DFT results

Formula  System  Functional  Remark  Result
oxidation of the Si–Si bond in the silicon cluster model Si(OH)2F-SiH3 by HO2⁻ in aqueous solution  stepwise oxidative pathway, 1 M etchant, 3 added explicit waters  ωB97M-V/SMD//B3LYP-D4  this method missed its lab check  Gibbs free energy of the reactant complex relative to the separated reactants at 25 °C -24.3 kJ mol⁻¹; ΔG_TS1 relative to the sum of the isolated reactants (Si–O bond making, T = 25 °C) 1.3 kJ mol⁻¹; ΔG(INT) vs. separated reactants (adduct, 25 °C) -30.2 kJ mol⁻¹; ΔG(TS2) vs. separated reactants (Si–O formation, Si–Si and O–O scission, H transfer, 25 °C) 7.1 kJ mol⁻¹; ΔG of the product complex vs. separated reactants (25 °C) -567.8 kJ mol⁻¹
neutral aqueous hydrolysis of Ga(OH)F(H2O)–OGa(OH)2(H2O) (a cluster mimicking Ga2O3) at the Ga–O bond  hydrolysis pathway, in pure water, 3 extra water molecules treated explicitly  r2SCAN-D4/SMD//B3LYP-D4  this method missed its lab check; includes the metal's uptake of water; the metal may hold too few waters; forms with a further bridge, which can be much lower, were left out  Gibbs free energy of the reactant complex relative to the separated reactants at 25 °C -21.4 kJ mol⁻¹; free energy change from the separate reactants to the Ga-O bond-breaking transition state at 25 °C 5.4 kJ mol⁻¹; ΔG of the product complex vs. separated reactants (25 °C) -14.4 kJ mol⁻¹
reaction of the silicon oxynitride model cluster Si(NHSiH3)(OSiH3)(OH)-NHSiH3 with aqueous F⁻ to break the Si–N bond  microsolvated by 3 extra waters, 1 mol/L etchant, associative route  LC-ωPBE-D3(BJ)/SMD//B3LYP-D4  this method missed its lab check  Gibbs free energy of the reactant complex relative to the separated reactants at 25 °C 28.3 kJ mol⁻¹; ΔG_TS1 relative to the sum of the isolated reactants (Si–F bond making, T = 25 °C) 48.1 kJ mol⁻¹; ΔG of the first intermediate (adduct) vs. separated reactants at 25 °C 29.4 kJ mol⁻¹; relative free energy of the second transition structure (H transfer) at 25 °C, with the sum of the isolated reactants set to zero 73.3 kJ mol⁻¹; ΔG(IM2) relative to isolated reactants (adduct, T = 25 °C) 68.9 kJ mol⁻¹; ΔG(isolated reactants → TS3) at 25 °C with Si-N bond breaking and H transfer in TS3 68.8 kJ mol⁻¹
Si–O bond cleavage in Si(OSiH3)F2-OSiH3 (SiO2 cluster model) by HF with HCl in aqueous solution  reactants plus 3 explicit H2O, preformed etchant complex conc. 1 M, associative mechanism  ωB97M-V/C-PCM//B3LYP-D4  this method missed its lab check  Gibbs free energy of the reactant complex relative to the separated reactants at 25 °C 31.2 kJ mol⁻¹; ΔG_TS1 referenced to the separate reactants (Si–F bond making and H transfer, T = 25 °C) 61.0 kJ mol⁻¹; ΔG of the first intermediate (adduct) vs. separated reactants at 25 °C 51.2 kJ mol⁻¹; relative free energy of the second transition structure (H transfer) at 25 °C, with the sum of the isolated reactants set to zero 53.8 kJ mol⁻¹; ΔG(IM2) relative to isolated reactants (adduct, T = 25 °C) 40.3 kJ mol⁻¹; free energy at 25 °C of the third activated complex (cleavage of the Si-O bond) with the separated reactants taken as zero 53.6 kJ mol⁻¹
hydrolytic cleavage of the germanium–silicon bond of the SiGe model compound GeH2(SiH3)-SiH3 facilitated by aqueous H3PO4  3 more waters included explicitly, 1 mol dm⁻³ etchant, proceeds directly with no adduct  LC-ωPBE-D3(BJ)/SMD//B3LYP-D4  this method missed its lab check  Gibbs free energy of the reactant complex relative to the separated reactants at 25 °C 28.3 kJ mol⁻¹; ΔG_TS vs. isolated reactants (Ge–O formation + Ge–Si scission + H transfer, T = 25 °C) 210.8 kJ mol⁻¹; ΔG of the product complex vs. separated reactants (25 °C) 33.3 kJ mol⁻¹
splitting of the silicon model compound Si(OH)3-SiH3 at the Si-Si bond by the H2F3⁻ anion in water  microsolvated by 3 extra waters, 1 mol/L etchant, associative route  LC-ωPBE-D3(BJ)/SMD//B3LYP-D4  this method missed its lab check  Gibbs free energy of the reactant complex relative to the separated reactants at 25 °C 16.5 kJ mol⁻¹; ΔG_TS1 relative to the sum of the isolated reactants (Si–F bond making, T = 25 °C) 54.8 kJ mol⁻¹; ΔG(INT) vs. separated reactants (adduct, 25 °C) 40.9 kJ mol⁻¹; G(TS2) − G(separated reactants) for Si–Si breaking with 4 H transfers at 25 °C 76.4 kJ mol⁻¹; ΔG of the product complex vs. separated reactants (25 °C) -107.9 kJ mol⁻¹
breaking of the Si-N bond of the SiN_x model cluster Si(NH2)(OH)2-NHSiH3 by the HF/H3O⁺ pair in water  reactants plus 3 explicit H2O, preformed etchant complex conc. 1 M, associative mechanism  ωB97M-V/SMD//B3LYP-D4  this method missed its lab check  Gibbs free energy of the reactant complex relative to the separated reactants at 25 °C -20.0 kJ mol⁻¹; ΔG_TS1 relative to the sum of the isolated reactants (Si–F bond making, T = 25 °C) -10.2 kJ mol⁻¹; ΔG of the first intermediate (adduct) vs. separated reactants at 25 °C -56.5 kJ mol⁻¹; relative free energy of the second transition structure (H transfer) at 25 °C, with the sum of the isolated reactants set to zero -49.0 kJ mol⁻¹; ΔG(IM2) relative to isolated reactants (adduct, T = 25 °C) -78.8 kJ mol⁻¹; ΔG of the product complex vs. separated reactants (25 °C) -116.1 kJ mol⁻¹
B-O bond-breaking reaction in wet etching of borosilicate glass (modeled as a B(OH)2-OSi(OH)3 cluster) by aqueous HF2⁻  microsolvated by 3 extra waters, 1 mol/L etchant, associative route  ωB97M-V/C-PCM//B3LYP-D4  this method missed its lab check  Gibbs free energy of the reactant complex relative to the separated reactants at 25 °C -1.4 kJ mol⁻¹; ΔG_TS1 referenced to the separate reactants (B–F bond making and H transfer, T = 25 °C) 36.3 kJ mol⁻¹; ΔG of the first intermediate (adduct) vs. separated reactants at 25 °C 6.2 kJ mol⁻¹; relative free energy of the second transition structure (H transfer) at 25 °C, with the sum of the isolated reactants set to zero 16.3 kJ mol⁻¹; ΔG(IM2) relative to isolated reactants (adduct, T = 25 °C) 6.5 kJ mol⁻¹; ΔG(isolated reactants → TS3) at 25 °C with B-O bond breaking and H transfer in TS3 31.5 kJ mol⁻¹
aqueous-phase oxidation of the silicon–hydrogen bond in SiHF2-H by peroxyacetic acid  stepwise oxidative pathway, 1 M etchant, 3 added explicit waters  ωB97M-V/C-PCM//B3LYP-D4  this method missed its lab check  Gibbs free energy of the reactant complex relative to the separated reactants at 25 °C 26.6 kJ mol⁻¹; ΔG_TS1 referenced to the separate reactants (Si–O bond making and H transfer, T = 25 °C) 32.6 kJ mol⁻¹; ΔG(INT) vs. separated reactants (adduct, 25 °C) 41.6 kJ mol⁻¹; G_rel of TS2 (H–O formation + Si–H scission + O–O scission + H transfer, 25 °C, zero at isolated reactants) 88.8 kJ mol⁻¹; ΔG of the product complex vs. separated reactants (25 °C) -434.1 kJ mol⁻¹
aqueous cleavage of the Ge-H bond of GeH(GeH3)2-H (a cluster model of germanium) by water (helped by ethylenediamine)  microsolvated by 3 extra waters, 1 mol/L etchant, associative route  PBE0-D3(BJ)/SMD//B3LYP-D4  this method missed its lab check  Gibbs free energy of the reactant complex relative to the separated reactants at 25 °C 19.4 kJ mol⁻¹; ΔG_TS1 relative to the sum of the isolated reactants (Ge–O bond making, T = 25 °C) 129.5 kJ mol⁻¹; ΔG of the first intermediate (adduct) vs. separated reactants at 25 °C 124.7 kJ mol⁻¹; Gibbs energy of the 2nd intermediate with respect to the infinitely separated reactants at 25 °C (bond ruptured, new group attached to the centre) 129.1 kJ mol⁻¹; ΔG of the product complex vs. separated reactants (25 °C) 29.3 kJ mol⁻¹
aqueous cleavage of the Si-O bond of SiF3-OSi(CH3)3 (a cluster model of a silylated oxide or low-k film) by acid hydrolysis with H3O⁺  microsolvated by 3 extra waters, 1 mol/L etchant, associative route  LC-ωPBE-D3(BJ)/SMD//B3LYP-D4  this method missed its lab check  Gibbs free energy of the reactant complex relative to the separated reactants at 25 °C 40.9 kJ mol⁻¹; ΔG of the first intermediate (adduct) vs. separated reactants at 25 °C 56.0 kJ mol⁻¹; relative free energy of the second transition structure (H transfer) at 25 °C, with the sum of the isolated reactants set to zero 73.8 kJ mol⁻¹; ΔG(IM2) relative to isolated reactants (adduct, T = 25 °C) 66.3 kJ mol⁻¹; Gibbs energy ΔG of transition state 3 (hydrogen transfer step) with respect to infinitely separated reactants at 25 °C 66.3 kJ mol⁻¹; ΔG of the product complex vs. separated reactants (25 °C) 59.4 kJ mol⁻¹
aqueous cleavage of the Si-O bond of Si(CH2SiH3)(OH)2-OSiH3 (a cluster model of a low-k film or a silane's monolayer) by water  3 additional explicit water molecules, pure water, associative mechanism  ωB97M-V/SMD//B3LYP-D4  this method missed its lab check  Gibbs free energy of the reactant complex relative to the separated reactants at 25 °C 13.1 kJ mol⁻¹; ΔG(INT) vs. separated reactants (adduct, 25 °C) 102.1 kJ mol⁻¹; ΔG of the product complex vs. separated reactants (25 °C) 27.9 kJ mol⁻¹
the aqueous cleavage of the Si-O bond of Si(OSi(OH)3)(OH)2-OSi(OH)3 (a cluster model of SiO2) by OH⁻  3 further explicit waters, etchant at 1 mol/L, associative path  ωB97M-V/C-PCM//B3LYP-D4  this method missed its lab check  Gibbs free energy of the reactant complex relative to the separated reactants at 25 °C -48.2 kJ mol⁻¹; ΔG_TS1 referenced to the separate reactants (Si–O bond making and H transfer, T = 25 °C) 1.2 kJ mol⁻¹; ΔG(INT) vs. separated reactants (adduct, 25 °C) -16.1 kJ mol⁻¹; ΔG(isolated reactants → transition state 2) for cleavage of the Si–O bond at 25 °C -1.1 kJ mol⁻¹; ΔG of the product complex vs. separated reactants (25 °C) -32.1 kJ mol⁻¹
aqueous cleavage of the Si-O bond of Si(CH3)3-OSiH3 (a cluster model of a low-k organosilicate) by water (helped by acetic acid)  3 more waters included explicitly, 1 mol dm⁻³ etchant, proceeds directly with no adduct  ωB97M-V/C-PCM//B3LYP-D4  this method missed its lab check  Gibbs free energy of the reactant complex relative to the separated reactants at 25 °C 31.7 kJ mol⁻¹; Gibbs energy of the transition state relative to the separated reactants (Si-O forms, Si-O breaks and H transfer, 25 °C) 113.1 kJ/mol; ΔG of the product complex vs. separated reactants (25 °C) 42.8 kJ mol⁻¹
aqueous cleavage of the Si-O bond of Si(CH3)3-OSi(OH)3 (a cluster model of a silylated oxide or low-k film) by H2SO4  1 M pre-complexed etchant, +3 explicit H2O, direct reaction, no adduct formed  r2SCAN-D4/SMD//B3LYP-D4  this method missed its lab check  Gibbs free energy of the reactant complex relative to the separated reactants at 25 °C 13.8 kJ mol⁻¹; ΔG_TS vs. isolated reactants (Si–O formation + Si–O scission + 2 H transfers, T = 25 °C) 104.8 kJ mol⁻¹; ΔG of the product complex vs. separated reactants (25 °C) 21.1 kJ mol⁻¹
the aqueous cleavage of the Si-N bond of Si(NH2)3-NHCH3 (a cluster model of SiCN) by OH⁻  3 further explicit waters, etchant at 1 mol/L, associative path  PBE0-D3(BJ)/SMD//B3LYP-D4  this method missed its lab check  Gibbs free energy of the reactant complex relative to the separated reactants at 25 °C 21.0 kJ mol⁻¹; ΔG_TS1 relative to the sum of the isolated reactants (Si–O bond making, T = 25 °C) 78.3 kJ mol⁻¹; ΔG of the first intermediate (adduct) vs. separated reactants at 25 °C 44.3 kJ mol⁻¹; ΔG(IM2) relative to isolated reactants (adduct, T = 25 °C) 27.4 kJ mol⁻¹; ΔG of the product complex vs. separated reactants (25 °C) -30.5 kJ mol⁻¹
the aqueous cleavage of the Si-H bond of Si(GeH3)(OH)2-H (a cluster model of SiGe) by HF  3 further explicit waters, etchant at 1 mol/L, associative path  r2SCAN-D4/SMD//B3LYP-D4  this method missed its lab check  Gibbs free energy of the reactant complex relative to the separated reactants at 25 °C 13.4 kJ mol⁻¹; G_rel of the 1st TS (Si–F formation with 2-fold H transfer, 25 °C, separated reactants as reference) 42.7 kJ mol⁻¹; ΔG(INT) vs. separated reactants (adduct, 25 °C) 41.3 kJ mol⁻¹; relative Gibbs energy of TS2 (Si-H cleavage and H transfer, 25 °C, separated reactants = 0) 46.0 kJ mol⁻¹; ΔG of the product complex vs. separated reactants (25 °C) -92.9 kJ mol⁻¹
Si–N bond cleavage in Si(NH2)3-NH2 (a silicon nitride cluster model) by OH⁻ with N(CH3)4⁺ in aqueous solution  reactants plus 3 explicit H2O, preformed etchant complex conc. 1 M, associative mechanism  r2SCAN-D4/SMD//B3LYP-D4  this method missed its lab check  Gibbs free energy of the reactant complex relative to the separated reactants at 25 °C 20.8 kJ mol⁻¹; ΔG_TS1 relative to the sum of the isolated reactants (Si–O bond making, T = 25 °C) 64.3 kJ mol⁻¹; ΔG of the first intermediate (adduct) vs. separated reactants at 25 °C 39.2 kJ mol⁻¹; ΔG(IM2) relative to isolated reactants (adduct, T = 25 °C) 10.0 kJ mol⁻¹; free energy at 25 °C of the third activated complex (cleavage of the Si-N bond) with the separated reactants taken as zero 11.1 kJ mol⁻¹; ΔG of the product complex vs. separated reactants (25 °C) -43.4 kJ mol⁻¹
Si–F bond-breaking reaction of Si(OH)2F-F with water in the aqueous phase  3 additional explicit water molecules, pure water, associative mechanism  r2SCAN-D4/SMD//B3LYP-D4  this method missed its lab check  Gibbs free energy of the reactant complex relative to the separated reactants at 25 °C -0.7 kJ mol⁻¹; ΔG_TS1 relative to the sum of the isolated reactants (Si–O bond making, T = 25 °C) 22.6 kJ mol⁻¹; ΔG of the first intermediate (adduct) vs. separated reactants at 25 °C 11.0 kJ mol⁻¹; relative free energy of the second transition structure (H transfer) at 25 °C, with the sum of the isolated reactants set to zero 15.7 kJ mol⁻¹; ΔG(IM2) relative to isolated reactants (adduct, T = 25 °C) 16.8 kJ mol⁻¹; ΔG of TS3 vs. separated reactants (Si-F bond breaking, 2 H transfers, 25 °C) 37.1 kJ mol⁻¹
hydrolytic cleavage by H3O⁺(aq) of the Si–O bond in Si(NH2)(OH)2-OSiH3 (a molecular model of SiO_xN_y)  microsolvated by 3 extra waters, 1 mol/L etchant, associative route  PBE0-D3(BJ)/SMD//B3LYP-D4  this method missed its lab check  Gibbs free energy of the reactant complex relative to the separated reactants at 25 °C -12.1 kJ mol⁻¹; ΔG_TS1 relative to the sum of the isolated reactants (Si–O bond making, T = 25 °C) 4.8 kJ mol⁻¹; ΔG of the first intermediate (adduct) vs. separated reactants at 25 °C -6.3 kJ mol⁻¹; ΔG(IM2) relative to isolated reactants (adduct, T = 25 °C) 0.4 kJ mol⁻¹; Gibbs energy ΔG of transition state 3 (hydrogen transfer step) with respect to infinitely separated reactants at 25 °C 15.4 kJ mol⁻¹; Gibbs free energy change for forming the third intermediate (adduct) from the isolated reactants at 25 °C 11.1 kJ mol⁻¹
aqueous cleavage of the Si-H bond of Si(AsH2)(SiH3)(OH)-H (a cluster model of silicon with arsenic) by HF  microsolvated by 3 extra waters, 1 mol/L etchant, associative route  ωB97M-V/SMD//B3LYP-D4  this method missed its lab check  Gibbs free energy of the reactant complex relative to the separated reactants at 25 °C 19.9 kJ mol⁻¹; ΔG_TS1 referenced to the separate reactants (Si–F bond making and H transfer, T = 25 °C) 57.4 kJ mol⁻¹; ΔG(INT) vs. separated reactants (adduct, 25 °C) 47.9 kJ mol⁻¹; relative Gibbs energy of TS2 (Si-H cleavage and H transfer, 25 °C, separated reactants = 0) 67.0 kJ mol⁻¹; ΔG of the product complex vs. separated reactants (25 °C) -71.9 kJ mol⁻¹
F⁻-induced scission of the Ge-H bond of GeH(GeH3)2-H (a Ge model cluster) in water  6 more waters included explicitly, 1 mol dm⁻³ etchant, proceeds directly with no adduct  r2SCAN-D4/SMD//B3LYP-D4  this method missed its lab check  Gibbs free energy of the reactant complex relative to the separated reactants at 25 °C 23.4 kJ mol⁻¹; G(TS) − ΣG(isolated reactants) at 25 °C for Ge–F formation and Ge–H scission with H transfer 144.3 kJ mol⁻¹; ΔG of the product complex vs. separated reactants (25 °C) 46.9 kJ mol⁻¹
Ge–H bond-breaking reaction between HF and the GeH(GeH3)2–H cluster model of Ge in water  6 more waters included explicitly, 1 mol dm⁻³ etchant, proceeds directly with no adduct  ωB97M-V/C-PCM//B3LYP-D4  this method missed its lab check  Gibbs free energy of the reactant complex relative to the separated reactants at 25 °C 45.9 kJ mol⁻¹; G(TS) − ΣG(isolated reactants) at 25 °C for Ge–F formation and Ge–H scission with H transfer 152.3 kJ mol⁻¹; ΔG of the product complex vs. separated reactants (25 °C) 43.6 kJ mol⁻¹
aqueous oxidation of the Ge-H bond of GeH(GeH3)2-H (a cluster model of germanium) by H2O2 with F⁻  3 more explicit waters, c(etchant) = 1 mol/L, etchant preassembled, oxidation in one step  PBE0-D3(BJ)/SMD//B3LYP-D4  this method missed its lab check  Gibbs free energy of the reactant complex relative to the separated reactants at 25 °C 19.4 kJ mol⁻¹; Gibbs energy of the transition state relative to the separated reactants (Ge-O forms, H-O forms, Ge-H breaks, O-O breaks and H transfer, 25 °C) 128.9 kJ/mol; ΔG of the product complex vs. separated reactants (25 °C) -330.9 kJ mol⁻¹